DFT results

- cubic BaTiO3 (space group Pm-3m): LDA (VWN) (remark: doubtful) hole eff. mass (directional harmonic avg.) 1.150 mₑ
- Zr$_3$HfO$_8$ (space group Pmmm), at 6 GPa: DFT (r2SCAN) (remark: doubtful) hole eff. mass (directional harmonic avg.) 0.706 mₑ
- Mg$_4$TeO$_7$ (space group F$\bar{4}$3m), (001) plane strained biaxially by -2.4%: DFT-PBEsol (remark: doubtful) hole eff. mass (directional harmonic avg.) 1.962 mₑ
- LiBiZr2O6 (space group P4/mmm): DFT-PBE (remark: doubtful) hole eff. mass (directional harmonic avg.) 1.676 mₑ
- ZrI$_4$ (space group P2/c), at 6 GPa: GLLB-SC hole eff. mass (directional harmonic avg.) 0.422 mₑ
- GeC$_2$O$_6$ (space group C222): DFT (r2SCAN) (remark: doubtful) hole eff. mass (directional harmonic avg.) 2.406 mₑ
- La$_2$O$_2$Se (space group P$\bar{3}$m1), ε_[0001] = +1%, uniaxial: optB88-vdW hole eff. mass (directional harmonic avg.) 0.870 mₑ
- Pb$_2$CdMgO$_4$ (space group P4mm): DFT (LDA) hole eff. mass (directional harmonic avg.) 1.178 mₑ
- Li2H2OS (space group Pm): r2SCAN+rVV10 (remark: doubtful) hole eff. mass (directional harmonic avg.) 0.752 mₑ
- HfPbN$_2$ (space group P4/nmm), constrained to the PbTiN$_2$ lattice: DFT-PBEsol hole eff. mass (directional harmonic avg.) 0.222 mₑ
- Al$_3$PAs$_2$ (space group Imm2), [010] axis strained by +2%, remaining dimensions unchanged: DFT-PBEsol hole eff. mass (directional harmonic avg.) 0.263 mₑ, strain energy E$_s$ 3.744 meV/atom, uniaxial stress σ (positive in tension) 2.686 GPa
- Sn3Si2GeS12 (space group P1): mBJ (remark: doubtful) hole eff. mass (directional harmonic avg.) 2.586 mₑ
- Ge$_2$SiN$_4$ (space group I$\bar{4}$2d): optB86b-vdW (remark: doubtful) hole eff. mass (directional harmonic avg.) 1.520 mₑ
- arsenopyrite-type RuSbS: GLLB-SC (remark: doubtful) hole eff. mass (directional harmonic avg.) 0.623 mₑ
- RbKNb2O6 (space group P4/mmm): TPSS (remark: doubtful) hole eff. mass (directional harmonic avg.) 1.441 mₑ
- MgO: PBEsol+D3 hole eff. mass (directional harmonic avg.) 0.847 mₑ